La3Pt2NiSn3 (P-62m), (10-10) surface, 6.6 Å film
functional: DFT-r2SCAN
density of states within about 0.2 eV of the Fermi energy: 0.746 states/eV per atom

tetragonal Zn3Rh4Sb (I4/mmm), (100) facet, 6.5 Å thick film
functional: DFT (LDA)
density of states within about 0.2 eV of the Fermi energy: 0.593 states/eV per atom